Relaxed structures from a DFT study of a Si vacancy near the interface of Al2O3 on 4H-SiC(0001)

They can include metastable forms and reference structures, such as a clean host or a free molecule. Learned potentials proposed many of the starting structures, and made any amorphous part.

A periodic cell (Al50C75H4O81Si74, charge -3, net moment 1 μB), relaxed in r2SCAN:
284
Lattice="11.0974 0 0 -0.4268 11.0892 0 0.2194 0.2714 24.2736" pbc="T T T"
C 8.162 0.78 0.112
C 10.314 3.065 0.209
C 7.301 3.731 0.193
C 4.269 4.424 0.161
C 6.47 6.641 0.205
C 0.42 8.189 0.202
C 8.661 8.896 0.25
C 5.567 9.612 0.17
C 0.039 0.075 0.284
C 5.162 1.503 0.304
C 3.412 7.506 0.273
C 2.57 10.465 0.271
C 2.2 2.323 0.367
C 1.28 5.221 0.363
C 9.449 5.964 0.414
Si 6.472 0.251 0.8
Si 8.595 2.507 0.782
Si 5.597 3.257 0.836
Si 4.727 6.178 0.759
Si 6.877 8.386 0.782
Si 0.447 1.826 0.878
Si 7.719 5.434 0.888
Si 1.691 7.002 0.865
Si 3.908 9.198 0.898
Si 0.86 9.883 0.877
Si 8.986 10.667 0.851
Si 3.479 1.06 0.975
Si 2.628 4.042 0.994
Si 10.697 4.725 1.044
Si 9.9 7.685 0.987
C 6.47 0.289 2.712
C 8.602 2.514 2.711
C 5.603 3.263 2.738
C 4.735 6.218 2.695
C 6.907 8.429 2.699
C 9.025 10.658 2.744
C 3.474 1.051 2.816
C 0.494 1.795 2.769
C 2.62 4.018 2.838
C 7.733 5.462 2.771
C 1.752 6.958 2.768
C 9.884 7.696 2.833
C 3.89 9.199 2.768
C 0.916 9.917 2.764
C 10.723 4.732 2.872
Si 1.76 0.551 3.422
Si 9.873 1.295 3.396
Si 6.897 2.023 3.365
Si 3.917 2.782 3.438
Si 9.001 4.228 3.429
Si 6.021 4.991 3.388
Si 3.051 5.752 3.419
Si 8.164 7.194 3.402
Si 5.188 7.942 3.358
Si 2.19 8.685 3.413
Si 10.305 9.432 3.418
Si 7.32 10.156 3.375
Si 4.348 10.906 3.415
Si 0.915 3.502 3.465
Si 0.067 6.469 3.464
C 1.776 0.553 5.303
C 9.889 1.3 5.286
C 6.901 2.034 5.259
C 3.919 2.775 5.313
C 0.931 3.504 5.335
C 9.027 4.247 5.304
C 6.035 5 5.279
C 3.063 5.739 5.306
C 0.081 6.468 5.333
C 8.18 7.206 5.281
C 5.194 7.95 5.26
C 2.206 8.686 5.298
C 10.321 9.434 5.294
C 7.329 10.163 5.262
C 4.346 10.908 5.29
Si 6.484 0.313 5.926
Si 3.491 1.044 5.946
Si 8.6 2.524 5.936
Si 5.635 3.27 5.933
Si 7.749 5.486 5.928
Si 4.771 6.235 5.938
Si 9.888 7.708 5.934
Si 6.906 8.443 5.911
Si 3.917 9.184 5.929
Si 0.93 9.918 5.948
Si 9.034 10.66 5.927
Si 0.498 1.778 5.96
Si 2.643 4.007 5.956
Si 10.74 4.738 5.957
Si 1.791 6.965 5.959
C 6.493 0.323 7.784
C 3.499 1.046 7.809
C 0.514 1.779 7.836
C 8.609 2.535 7.796
C 5.649 3.283 7.798
C 2.653 4.007 7.832
C 10.755 4.741 7.828
C 7.769 5.497 7.797
C 4.779 6.244 7.82
C 1.806 6.961 7.837
C 9.902 7.71 7.8
C 6.919 8.444 7.773
C 3.925 9.195 7.806
C 0.946 9.91 7.824
C 9.049 10.658 7.785
Si 9.474 5.992 8.448
Si 8.616 8.95 8.437
Si 5.656 9.696 8.432
Si 8.195 0.799 8.492
Si 5.22 1.546 8.491
Si 2.238 2.273 8.483
Si 10.31 3.003 8.467
Si 7.35 3.777 8.458
Si 4.371 4.506 8.462
Si 1.369 5.234 8.473
Si 6.498 6.729 8.455
Si 3.513 7.487 8.492
Si 0.512 8.184 8.46
Si 2.654 10.429 8.479
Si -0.346 11.132 8.472
C 5.638 9.511 10.242
C 8.334 0.831 10.265
C 5.131 1.656 10.269
C 10.322 3.026 10.342
C 4.366 4.545 10.349
C 9.494 6.009 10.312
C 6.517 6.717 10.33
C 0.525 8.162 10.343
C 8.636 8.953 10.309
C 2.223 2.293 10.389
C 7.365 3.806 10.359
C 1.376 5.234 10.37
C 3.504 7.513 10.409
C 2.661 10.451 10.391
C -0.293 11.1 10.354
Si 0.51 1.768 10.917
Si 8.584 2.474 10.899
Si 5.656 3.25 10.889
Si 2.667 4.019 10.944
Si 9.89 7.731 10.948
Si 9.019 10.702 10.918
Si 3.595 1.107 10.969
Si 10.735 4.746 10.954
Si 7.816 5.536 11.021
Si 4.811 6.265 10.959
Si 1.802 6.944 10.977
Si 6.939 8.459 10.978
Si 3.999 9.286 10.994
Si 0.969 9.87 10.982
H 0.565 1.706 12.386
O 10.617 4.727 12.543
H 4.798 6.231 12.452
O 8.499 2.539 12.589
O 5.655 3.284 12.582
O 2.786 4.049 12.636
O 9.747 7.88 12.603
O 6.935 8.306 12.578
O 0.911 9.553 12.614
O 4.133 9.559 12.602
O 9.125 10.737 12.572
O 3.809 1.225 12.682
O 7.996 5.714 12.655
O 1.843 6.854 12.653
Al 4.596 11.055 13.409
Al 4.096 3.051 13.549
Al 8.113 7.414 13.527
O 6.626 0.684 13.569
Al 9.414 4.028 13.635
Al 6.92 2.449 13.676
Al 10.134 9.407 13.677
Al 9.718 1.002 13.846
Al 1.767 8.38 13.821
Al 2.52 5.458 13.927
O 10.487 2.613 14.074
O 10.658 11.046 14.343
O 7.777 3.746 14.614
O 8.646 8.919 14.589
O 3.934 4.559 14.704
O 2.501 9.912 14.681
O 5.058 2.264 14.795
O 2.742 7.082 14.796
O 0.251 8.502 14.819
Al 1.175 11.094 14.936
O 2.082 1.688 15.031
O 1.283 4.564 15.008
O 9.777 5.184 15.047
O 8.573 0.997 15.127
Al 0.761 2.822 15.105
O 7.623 6.811 15.222
O 4.904 10.639 15.244
Al 6.706 11.256 15.5
Al 7.973 5.134 15.7
Al 0.116 5.479 16.003
Al 3.671 9.615 16.072
Al 4.712 1.3 16.205
Al 8.066 8.412 16.178
Al 4.44 4.332 16.371
Al 2.797 7.132 16.546
O 10.928 2.4 16.64
Al 0.289 8.565 16.628
O 0.514 10.622 16.631
O 6.219 4.392 16.761
O 0.929 6.847 16.753
O 4.468 8.002 16.793
O 7.188 9.966 16.778
O 6.373 1.349 16.863
O 2.238 8.832 16.981
O 3.316 11.131 17.087
O 4.031 2.748 17.154
O 9.611 8.447 17.172
O 8.891 5.095 17.31
O 3.242 5.502 17.286
Al 0.134 0.908 17.5
Al 6.797 2.911 17.624
O 0.318 4.661 17.659
O 7.229 7.433 17.7
Al 9.987 3.564 17.75
Al 1.808 10.418 17.92
O 8.471 2.647 18.097
Al 5.574 7.785 18.158
Al 8.613 6.515 18.327
O 1.711 1.096 18.406
Al 1.854 5.144 18.398
Al 3.21 2.06 18.523
O 9.564 11.219 18.514
Al 7.024 10.337 18.55
O 0.491 9.081 18.664
O 5.461 9.479 18.863
Al 9.806 9.116 18.967
O 2.345 3.526 19.195
O 10.547 2.627 19.263
O 6.126 3.445 19.336
Al 9.077 1.466 19.382
O 9.76 7.275 19.433
O 2.597 10.022 19.434
O 7.292 0.811 19.535
O 4.529 1.172 19.489
O 5.319 6.455 19.491
O 8.084 9.341 19.569
O 8.1 5.521 19.741
O 1.647 6.413 19.682
Al 4.239 10.464 19.657
Al 1.708 8.398 19.837
Al 6.442 5.102 19.889
Al 0.97 2.804 20.071
Al 5.896 2.025 20.404
O 3.319 8.105 20.6
Al 9.386 6.285 20.9
O 10.137 9.714 20.918
O 1.475 1.357 21.047
Al 4.394 6.879 21.019
O 9.567 1.146 21.192
O 0.665 4.148 21.183
Al 1.481 5.784 21.41
Al 8.456 9.19 21.362
O 4.477 10.301 21.424
Al 11.109 0.257 21.48
O 1.307 9.061 21.536
O 4.41 2.549 21.601
O 3.403 5.46 21.591
O 10.979 6.817 21.729
O 8.239 7.4 21.695
O 7.174 2.327 21.779
O 6.42 5.134 21.753
O 5.686 7.861 21.84
O 9.222 4.682 22
Al 2.978 9.327 22.019
O 7.227 10.35 21.972
Al 2.962 1.444 22.098
Al 8.223 0.933 22.374
Al 7.629 3.945 22.494
Al 6.848 6.77 22.547
Al -0.049 8.488 22.539
Al 5.71 9.58 22.478
Al 3.933 4.055 22.6
Al 10.822 4.194 22.717
O 2.725 10.963 23.017
O 0.348 0.343 23.133
O 3.503 8.064 23.123
O 9.342 9.129 23.102
O 2.592 2.815 23.166
O 1.213 5.255 23.207
H 5.355 1.768 23.484
H 9.724 6.282 23.601

A periodic cell (Al50C75H4O81Si74, net moment 2 μB), relaxed in r2SCAN:
284
Lattice="11.0974 0 0 -0.4268 11.0892 0 0.2194 0.2714 24.2736" pbc="T T T"
C 8.174 0.798 0.119
C 10.322 3.081 0.221
C 7.31 3.748 0.212
C 4.279 4.44 0.173
C 6.481 6.66 0.221
C 0.432 8.207 0.208
C 5.581 9.63 0.178
C 0.052 0.091 0.291
C 5.172 1.518 0.316
C 3.426 7.516 0.28
C 8.672 8.914 0.26
C 2.584 10.477 0.287
C 2.211 2.336 0.378
C 1.29 5.237 0.371
C 9.455 5.982 0.427
Si 6.482 0.266 0.806
Si 8.602 2.523 0.793
Si 5.604 3.272 0.845
Si 4.737 6.192 0.769
Si 6.886 8.404 0.795
Si 0.456 1.841 0.882
Si 7.725 5.453 0.903
Si 1.7 7.017 0.867
Si 3.921 9.21 0.907
Si 0.868 9.897 0.886
Si 8.995 10.683 0.856
Si 3.49 1.072 0.986
Si 2.636 4.057 1.001
Si 10.703 4.744 1.05
Si 9.909 7.702 0.993
C 6.471 0.301 2.729
C 8.598 2.528 2.725
C 4.736 6.229 2.711
C 6.903 8.445 2.72
C 3.477 1.059 2.83
C 0.493 1.807 2.776
C 5.601 3.272 2.752
C 2.62 4.029 2.847
C 7.726 5.48 2.789
C 1.751 6.972 2.775
C 9.877 7.714 2.848
C 3.892 9.209 2.784
C 0.911 9.928 2.779
C 9.019 10.672 2.756
C 10.72 4.749 2.878
Si 1.759 0.56 3.42
Si 9.869 1.307 3.392
Si 6.891 2.032 3.371
Si 3.914 2.791 3.44
Si 8.996 4.249 3.425
Si 6.016 4.997 3.397
Si 3.047 5.764 3.42
Si 8.155 7.212 3.417
Si 5.185 7.95 3.371
Si 2.189 8.697 3.417
Si 10.294 9.45 3.428
Si 7.316 10.169 3.391
Si 4.351 10.915 3.428
Si 0.911 3.517 3.458
Si 0.06 6.488 3.462
C 1.769 0.558 5.306
C 9.873 1.313 5.289
C 6.887 2.038 5.281
C 3.905 2.778 5.322
C 0.916 3.519 5.331
C 9.01 4.272 5.301
C 6.019 4.994 5.302
C 3.048 5.748 5.314
C 0.061 6.49 5.336
C 8.152 7.225 5.313
C 5.18 7.95 5.286
C 2.196 8.696 5.31
C 10.292 9.457 5.321
C 7.314 10.172 5.3
C 4.346 10.913 5.323
Si 3.48 1.049 5.941
Si 0.488 1.788 5.927
Si 8.589 2.549 5.902
Si 5.612 3.264 5.942
Si 2.628 4.017 5.941
Si 10.724 4.758 5.936
Si 7.726 5.498 5.932
Si 4.754 6.229 5.945
Si 9.863 7.724 5.938
Si 6.873 8.455 5.948
Si 3.909 9.184 5.942
Si 0.912 9.923 5.935
Si 9.007 10.691 5.95
Si 6.483 0.32 5.953
Si 1.771 6.974 5.951
C 3.481 1.039 7.825
C 0.496 1.781 7.8
C 8.6 2.591 7.758
C 5.613 3.251 7.84
C 2.631 4.006 7.823
C 10.734 4.764 7.813
C 7.729 5.509 7.815
C 4.755 6.219 7.841
C 1.772 6.963 7.834
C 9.859 7.729 7.814
C 6.861 8.463 7.849
C 3.909 9.183 7.838
C 0.913 9.906 7.813
C 6.494 0.326 7.861
C 9.003 10.707 7.859
Si 2.201 2.278 8.435
Si 10.311 3.027 8.396
Si 9.439 5.999 8.44
Si 10.741 11.142 8.438
Si 8.177 0.928 8.521
Si 5.197 1.508 8.486
Si 7.311 3.795 8.458
Si 4.339 4.48 8.476
Si 1.347 5.231 8.453
Si 6.458 6.728 8.487
Si 3.478 7.453 8.477
Si 0.475 8.181 8.457
Si 8.57 8.96 8.462
Si 5.601 9.711 8.521
Si 2.611 10.401 8.457
C 2.192 2.267 10.33
C 10.27 2.953 10.269
C 1.334 5.182 10.348
C 9.452 5.988 10.308
C 8.561 8.943 10.333
C -0.325 11.103 10.313
C 5.209 1.373 10.382
C 7.319 3.749 10.369
C 4.346 4.418 10.384
C 6.46 6.728 10.384
C 3.46 7.413 10.377
C 0.475 8.144 10.354
C 2.591 10.381 10.35
C 5.536 9.797 10.458
Si 8.534 2.312 10.666
Si 3.439 1.018 10.933
Si 0.476 1.755 10.877
Si 10.689 4.702 10.905
Si 9.056 10.645 10.915
Si 5.643 3.154 11
Si 2.619 3.968 10.961
Si 7.792 5.513 11.034
Si 4.766 6.179 10.981
Si 1.745 6.891 10.971
Si 9.85 7.709 10.972
Si 3.841 9.146 11.011
Si 0.907 9.86 10.955
C 5.959 0.159 11.059
Si 6.852 8.493 11.052
O 8.389 2.087 12.324
O 5.982 0.202 12.429
H 0.476 1.731 12.355
O 10.642 4.694 12.495
H 4.717 6.156 12.475
O 3.443 1.09 12.591
O 5.666 3.076 12.65
O 2.667 3.955 12.647
O 1.818 6.842 12.637
O 9.749 7.876 12.627
O 6.912 8.285 12.64
O 0.86 9.685 12.605
O 9.108 10.652 12.554
O 8.077 5.667 12.675
O 3.635 9.221 12.662
Al 9.53 1.057 13.637
Al 7.045 2.393 13.572
Al 9.373 4.317 13.623
Al 8.133 7.452 13.577
Al 2.035 8.492 13.65
Al 4.158 10.918 13.552
Al 3.532 2.639 13.746
Al 10.184 9.449 13.684
Al 2.515 5.403 13.914
O 10.201 2.69 14.046
O 10.478 11.198 14.388
O 7.9 1.021 14.509
O 7.777 3.789 14.483
O 4.754 1.592 14.596
O 8.723 8.915 14.631
O 2.697 10.21 14.639
O 1.991 1.817 14.695
O 2.874 7.061 14.731
O 3.814 4.269 14.758
O 0.479 8.779 14.776
Al 1.087 11.104 14.828
O 1.187 4.578 14.937
Al 0.578 2.856 14.971
O 9.743 5.341 15.045
O 5.196 10.329 15.116
O 7.583 6.833 15.231
Al 7.881 5.137 15.701
Al 6.672 11.152 15.713
Al 0.117 5.534 15.986
Al 3.846 9.592 16.066
Al 8.142 8.396 16.223
Al 4.72 1.344 16.301
Al 4.404 4.378 16.402
Al 2.84 7.159 16.488
O 10.94 2.404 16.578
Al 0.382 8.63 16.593
O 0.621 10.748 16.584
O 6.224 4.364 16.679
O 0.977 6.901 16.651
O 6.409 1.407 16.808
O 4.521 7.973 16.841
O 2.313 8.888 16.841
O 7.375 10.034 16.884
O 9.708 8.472 17.141
O 3.522 11.072 17.08
O 4.062 2.766 17.161
O 8.846 5.047 17.288
O 3.238 5.523 17.265
Al 0.24 0.981 17.555
O 0.312 4.72 17.633
Al 6.849 2.948 17.66
Al 10.02 3.572 17.725
O 7.293 7.45 17.715
Al 1.929 10.453 17.848
O 8.526 2.615 18.065
Al 5.626 7.772 18.211
Al 8.642 6.468 18.345
O 1.86 1.127 18.362
Al 1.853 5.189 18.406
O 9.67 11.224 18.521
Al 3.279 2.144 18.615
O 0.58 9.091 18.597
Al 7.114 10.312 18.664
O 5.539 9.48 18.881
Al 9.896 9.089 18.96
O 10.647 2.599 19.186
O 2.364 3.583 19.207
O 6.164 3.466 19.328
Al 9.149 1.451 19.379
O 9.82 7.241 19.403
O 2.674 10.021 19.368
O 7.363 0.817 19.525
O 4.605 1.197 19.478
O 5.363 6.456 19.517
O 8.185 9.312 19.599
O 1.679 6.452 19.676
Al 4.3 10.472 19.661
O 8.142 5.499 19.754
Al 1.774 8.434 19.828
Al 6.479 5.116 19.944
Al 0.999 2.848 20.11
Al 5.928 2.056 20.442
O 3.379 8.136 20.595
Al 9.434 6.294 20.913
O 10.205 9.71 20.937
O 1.52 1.379 21.034
Al 4.425 6.9 21.06
O 9.62 1.171 21.181
O 0.66 4.191 21.179
Al 1.503 5.823 21.423
Al 8.517 9.194 21.398
O 4.515 10.334 21.428
Al 11.158 0.267 21.483
O 1.364 9.092 21.521
O 4.427 2.572 21.593
O 3.419 5.479 21.596
O 11.018 6.852 21.73
O 8.279 7.403 21.695
O 7.212 2.348 21.778
O 6.448 5.151 21.779
O 5.73 7.889 21.849
O 9.247 4.701 22.015
Al 3.025 9.341 22.037
O 7.272 10.372 21.959
Al 2.99 1.451 22.123
Al 8.268 0.953 22.377
Al 7.659 3.964 22.521
Al -0.006 8.527 22.534
Al 5.755 9.61 22.485
Al 3.942 4.077 22.616
Al 6.887 6.796 22.567
Al 10.84 4.216 22.737
O 2.756 10.97 23.032
O 0.377 0.363 23.137
O 3.525 8.053 23.123
O 9.364 9.149 23.113
O 2.611 2.827 23.174
O 1.231 5.266 23.213
H 5.367 1.78 23.495
H 9.724 6.306 23.613

A periodic cell (Al50C75H4O81Si74, charge -2, net moment 2 μB), relaxed in r2SCAN:
284
Lattice="11.0974 0 0 -0.4268 11.0892 0 0.2194 0.2714 24.2736" pbc="T T T"
C 8.17 0.786 0.116
C 10.321 3.071 0.216
C 7.307 3.737 0.2
C 4.275 4.429 0.166
C 6.475 6.646 0.213
C 0.429 8.196 0.202
C 5.574 9.617 0.174
C 0.048 0.08 0.287
C 5.168 1.509 0.306
C 3.421 7.509 0.277
C 8.667 8.901 0.26
C 2.578 10.47 0.274
C 2.206 2.328 0.37
C 1.287 5.228 0.37
C 9.455 5.97 0.418
Si 6.477 0.256 0.8
Si 8.601 2.512 0.785
Si 5.602 3.263 0.837
Si 4.732 6.182 0.763
Si 6.883 8.391 0.787
Si 0.453 1.831 0.881
Si 7.725 5.441 0.893
Si 1.697 7.009 0.866
Si 3.915 9.202 0.901
Si 0.867 9.888 0.878
Si 8.993 10.673 0.853
Si 3.485 1.066 0.975
Si 2.633 4.048 0.997
Si 10.702 4.732 1.048
Si 9.909 7.69 0.988
C 6.471 0.295 2.713
C 8.604 2.52 2.714
C 5.605 3.269 2.74
C 4.737 6.224 2.699
C 6.908 8.435 2.704
C 9.027 10.665 2.746
C 3.475 1.058 2.817
C 0.496 1.802 2.771
C 2.621 4.024 2.841
C 7.735 5.469 2.775
C 1.754 6.966 2.77
C 9.886 7.702 2.835
C 3.891 9.205 2.77
C 0.918 9.923 2.767
C 10.723 4.739 2.875
Si 1.761 0.557 3.419
Si 9.874 1.302 3.393
Si 6.897 2.03 3.36
Si 3.918 2.789 3.436
Si 9.002 4.236 3.428
Si 6.022 4.998 3.387
Si 3.051 5.759 3.419
Si 8.166 7.202 3.403
Si 5.188 7.948 3.359
Si 2.19 8.691 3.413
Si 10.306 9.438 3.416
Si 7.321 10.162 3.373
Si 4.348 10.912 3.412
Si 0.916 3.51 3.463
Si 0.067 6.477 3.464
C 1.773 0.559 5.302
C 9.885 1.307 5.285
C 6.897 2.041 5.258
C 3.916 2.783 5.313
C 0.926 3.513 5.334
C 9.023 4.256 5.305
C 6.033 5.008 5.28
C 3.058 5.748 5.308
C 0.076 6.477 5.334
C 8.176 7.214 5.286
C 5.19 7.957 5.262
C 2.201 8.693 5.299
C 10.317 9.441 5.295
C 7.325 10.17 5.262
C 4.34 10.915 5.289
Si 6.477 0.318 5.909
Si 3.486 1.052 5.936
Si 0.495 1.786 5.948
Si 8.596 2.534 5.923
Si 5.631 3.28 5.923
Si 2.637 4.017 5.949
Si 7.745 5.495 5.927
Si 4.766 6.243 5.934
Si 9.883 7.715 5.933
Si 6.899 8.449 5.912
Si 3.912 9.19 5.928
Si 0.925 9.924 5.943
Si 9.031 10.667 5.917
Si 10.736 4.748 5.952
Si 1.784 6.973 5.958
C 6.479 0.323 7.78
C 3.491 1.056 7.805
C 0.507 1.787 7.826
C 8.601 2.545 7.79
C 5.642 3.292 7.794
C 2.644 4.017 7.827
C 10.746 4.751 7.825
C 7.761 5.506 7.801
C 4.771 6.251 7.817
C 1.792 6.969 7.838
C 9.892 7.72 7.804
C 6.907 8.453 7.778
C 3.912 9.202 7.807
C 0.935 9.919 7.822
C 9.039 10.667 7.781
Si 8.177 0.81 8.437
Si 5.214 1.557 8.446
Si 10.308 3.015 8.447
Si 8.601 8.953 8.437
Si 5.638 9.694 8.448
Si 2.226 2.286 8.467
Si 7.343 3.79 8.457
Si 4.36 4.517 8.453
Si 1.359 5.242 8.472
Si 9.465 6.001 8.451
Si 6.487 6.738 8.458
Si 3.499 7.49 8.485
Si 0.5 8.194 8.464
Si 2.64 10.434 8.474
Si 10.744 11.141 8.457
C 8.315 0.848 10.24
C 5.108 1.689 10.251
C 10.31 3.021 10.319
C 4.357 4.537 10.338
C 9.485 6.016 10.319
C 6.501 6.724 10.334
C 8.61 8.952 10.311
C 5.614 9.544 10.255
C -0.331 11.118 10.342
C 2.221 2.301 10.373
C 7.362 3.819 10.366
C 1.36 5.233 10.373
C 3.482 7.502 10.395
C 0.507 8.176 10.355
C 2.634 10.452 10.384
Si 0.498 1.777 10.909
Si 8.582 2.509 10.904
Si 5.665 3.291 10.932
Si 2.66 4.027 10.949
Si 8.999 10.676 10.92
Si 3.548 1.094 10.987
Si 10.72 4.746 10.955
Si 7.805 5.558 11.03
Si 4.796 6.264 10.956
Si 1.784 6.949 10.979
Si 9.874 7.737 10.962
Si 6.902 8.472 10.987
Si 3.971 9.264 10.982
Si 0.94 9.885 10.989
H 0.534 1.729 12.384
H 4.772 6.227 12.447
O 10.601 4.685 12.542
O 8.553 2.496 12.574
O 5.653 3.337 12.593
O 2.796 4.051 12.636
O 9.729 7.895 12.617
O 6.914 8.312 12.586
O 4.031 9.489 12.6
O 0.875 9.62 12.634
O 9.098 10.73 12.562
O 3.725 1.221 12.667
O 7.987 5.734 12.657
O 1.823 6.873 12.651
O 6.446 0.752 12.917
Al 4.599 11.019 13.32
Al 4.13 3.021 13.544
Al 8.086 7.417 13.539
Al 6.943 2.267 13.682
Al 9.391 4.023 13.651
Al 10.107 9.413 13.702
Al 9.614 1.026 13.787
Al 1.804 8.401 13.802
Al 2.532 5.427 13.937
O 10.42 2.591 14.139
O 10.523 11.068 14.422
O 7.767 3.734 14.577
O 8.624 8.921 14.618
O 5.128 2.159 14.745
O 3.936 4.495 14.726
O 2.531 9.937 14.662
O 8.156 1.066 14.807
O 2.774 7.065 14.778
O 0.283 8.555 14.818
Al 1.114 11.053 14.903
O 2.045 1.645 15.012
O 1.28 4.535 15.002
Al 0.74 2.789 15.114
O 9.777 5.185 15.052
O 7.627 6.795 15.236
O 5.05 10.603 15.167
Al 7.965 5.102 15.687
Al 6.687 11.209 15.777
Al 0.127 5.469 15.994
Al 3.735 9.612 16.009
Al 4.706 1.334 16.208
Al 8.101 8.366 16.21
Al 4.44 4.354 16.399
Al 2.827 7.138 16.528
Al 0.323 8.56 16.638
O 0.538 10.603 16.634
O 10.921 2.362 16.661
O 0.957 6.837 16.73
O 6.219 4.375 16.769
O 4.515 8.004 16.776
O 6.35 1.341 16.941
O 2.279 8.829 16.944
O 7.3 9.982 16.899
O 3.389 11.101 17.028
O 4.025 2.753 17.143
O 9.646 8.42 17.18
O 8.874 5.052 17.314
O 3.258 5.514 17.291
Al 0.187 0.888 17.532
O 0.321 4.655 17.65
Al 6.808 2.924 17.665
O 7.254 7.425 17.713
Al 9.996 3.547 17.756
Al 1.878 10.412 17.873
O 8.484 2.606 18.093
Al 5.591 7.77 18.168
Al 8.623 6.472 18.34
O 1.779 1.08 18.381
Al 1.851 5.163 18.395
O 9.609 11.211 18.546
Al 3.231 2.087 18.551
O 0.527 9.05 18.654
Al 7.072 10.297 18.674
O 5.496 9.459 18.89
Al 9.851 9.061 18.988
O 2.348 3.539 19.198
O 10.563 2.632 19.276
Al 9.109 1.455 19.402
O 6.138 3.44 19.355
O 9.79 7.227 19.43
O 2.638 10.009 19.395
O 4.554 1.173 19.484
O 5.333 6.446 19.497
O 7.325 0.79 19.577
O 8.14 9.291 19.62
O 1.669 6.421 19.684
Al 4.267 10.46 19.663
O 8.109 5.501 19.757
Al 1.747 8.401 19.833
Al 6.45 5.098 19.915
Al 0.977 2.826 20.094
Al 5.902 2.022 20.434
O 3.354 8.115 20.601
Al 9.407 6.27 20.915
O 10.178 9.69 20.948
O 1.492 1.362 21.038
Al 4.413 6.88 21.032
O 9.59 1.137 21.204
O 0.673 4.167 21.192
Al 1.495 5.798 21.419
Al 8.492 9.174 21.41
O 4.499 10.311 21.428
Al 11.134 0.251 21.483
O 1.343 9.067 21.529
O 4.416 2.549 21.603
O 3.415 5.464 21.596
O 11 6.826 21.735
O 8.267 7.383 21.718
O 7.188 2.326 21.79
O 6.428 5.132 21.769
O 5.711 7.863 21.841
O 9.237 4.677 22.009
Al 3.005 9.33 22.027
O 7.25 10.343 21.981
Al 2.968 1.444 22.108
Al 8.239 0.93 22.381
Al 7.643 3.944 22.505
Al -0.024 8.503 22.531
Al 5.729 9.58 22.485
Al 3.939 4.059 22.607
Al 6.864 6.768 22.56
Al 10.836 4.201 22.73
O 2.743 10.965 23.02
O 0.379 0.351 23.135
O 3.523 8.061 23.125
O 9.357 9.137 23.117
O 2.597 2.82 23.167
O 1.226 5.259 23.215
H 5.361 1.773 23.486
H 9.73 6.29 23.604
